crystal & space group & system & method & remark & result \\
\hline
ceria (CeO$_2$) & - & interstitial Si (Si$_{\mathrm{i}}$) & r²SCAN with HSE06 band edges & a lower state may be missing; a further charge may be stable & highest stable charge state 4 e; minimum stable charge state 2 e \\
ordered Sc$_{0.125}$Al$_{0.875}$N & Cm & Al-site Zr (Zr$_{\mathrm{Al}}$), an ordered alloy, on the 2a site with 4 N neighbours at a mean 1.91 Å & DD-RSH-CAM & this method missed its lab check & highest stable charge state 1 e; minimum stable charge state -1 e \\
C & Fd-3m & interstitial P & HSE06 & a lower state may be missing; this method missed its lab check & highest stable charge state 1 e; minimum stable charge state -1 e \\
zinc-blende GaP & F$\bar{4}$3m & P-site Ge (Ge$_{\mathrm{P}}$) & r²SCAN with HSE06 band edges & a further charge may be stable; this method missed its lab check & highest stable charge state 0.00 e; minimum stable charge state -1 e \\
wurtzite GaN & - & interstitial O (O$_{\mathrm{i}}$) & DD-RSH-CAM & a lower state may be missing; this method missed its lab check & highest stable charge state 1 e; minimum stable charge state -2 e \\
tungstenite (WS$_2$) & P6$_3$/mmc & W-site Ti (Ti$_{\mathrm{W}}$) & HSE06 & this method missed its lab check & highest stable charge state 0.00 e; minimum stable charge state -2 e \\
rhombohedral MoS$_2$ & - & interstitial Ti (Ti$_{\mathrm{i}}$) & DD-RSH-CAM & a lower state may be missing; this method missed its lab check & highest stable charge state 2 e; minimum stable charge state 0.00 e \\
zinc-blende Ge$_{0.5}$Si$_{0.5}$ & F$\bar{4}$3m & interstitial F (F$_{\mathrm{i}}$) & r²SCAN with HSE06 band edges & a lower state may be missing & highest stable charge state 1 e; minimum stable charge state -1 e \\
cubic dysprosium oxide & - & tin-for-dysprosium substitution, lattice site of multiplicity 8 and Wyckoff letter a, bonded to 6 O, bond lengths averaging 2.28 Å & r²SCAN with HSE06 band edges & this method missed its lab check & highest stable charge state 1 e; minimum stable charge state -1 e \\
zinc-blende InAs & F-43m & Sr on In's site & DD-RSH-CAM & a charge may not be stable; this method missed its lab check & highest stable charge state 1 e \\
bixbyite In$_2$O$_3$ & Ia$\bar{3}$ & O-site Br (Br$_{\mathrm{O}}$) & DD-RSH-CAM & a further charge may be stable; this method missed its lab check & highest stable charge state 1 e; minimum stable charge state 0.00 e \\
cubic Y$_2$O$_3$ & - & Y-site Pb (Pb$_{\mathrm{Y}}$), on the 8a site with 6 O neighbours at a mean 2.28 Å & HSE06 & this method missed its lab check & highest stable charge state 1 e \\
hexagonal La$_2$O$_3$ & - & La-site Ta (Ta$_{\mathrm{La}}$) & DD-RSH-CAM & a further charge may be stable & highest stable charge state 2 e; minimum stable charge state -4 e \\
α-As2Te3 & C2/m & interstitial Li & r²SCAN+rVV10 with HSE06 band edges & a lower state may be missing; this method missed its lab check & highest stable charge state 1 e; minimum stable charge state 0.00 e \\
B3 AlAs & - & interstitial Cu (Cu$_{\mathrm{i}}$) & r²SCAN with HSE06 band edges & a lower state may be missing & highest stable charge state 1 e \\
ordered Hf$_{0.5}$Zr$_{0.5}$O$_2$ & P$\bar{1}$ & Hf-site P (P$_{\mathrm{Hf}}$), an ordered alloy & HSE06 & this method missed its lab check & highest stable charge state 1 e; minimum stable charge state -1 e \\
wurtzite AlN & P6$_3$mc & Al-site Sr (Sr$_{\mathrm{Al}}$) & HSE06 & a charge may not be stable; a lower state may be missing; a further charge may be stable; not checked against measurements & highest stable charge state 2 e \\
tellurobismuthite (Bi$_2$Te$_3$) & - & Bi-site Ga (Ga$_{\mathrm{Bi}}$) & HSE06 & a further charge may be stable; a charge may not be stable; this method missed its lab check & highest stable charge state 0.00 e; minimum stable charge state -2 e \\
alpha-quartz GeO$_2$ & P3$_1$21 & interstitial As (As$_{\mathrm{i}}$) & HSE06 & a lower state may be missing; a charge may not be stable; the carriers may be the host's own; this method missed its lab check & highest stable charge state 5 e \\
zinc-blende InP & - & In-site Cd (Cd$_{\mathrm{In}}$) & HSE06 & not checked against measurements & highest stable charge state 0.00 e; minimum stable charge state -1 e \\
alpha-Al$_2$O$_3$ & - & interstitial F (F$_{\mathrm{i}}$) & r²SCAN with HSE06 band edges & a lower state may be missing; the carriers may be the host's own; a charge may not be stable & highest stable charge state 3 e \\
monoclinic ZrO$_2$ & - & Zr-site Al (Al$_{\mathrm{Zr}}$) & HSE06 & not checked against measurements & highest stable charge state 1 e; minimum stable charge state -1 e \\
trigonal Te & P3121 & interstitial Cl & DD-RSH-CAM & a lower state may be missing; a charge may not be stable; a further charge may be stable; this method missed its lab check & highest stable charge state 1 e; minimum stable charge state -1 e \\
orthorhombic GeSe & - & Ge-site Na (Na$_{\mathrm{Ge}}$) & r²SCAN+rVV10 with HSE06 band edges & this method missed its lab check & highest stable charge state 0.00 e; minimum stable charge state -1 e \\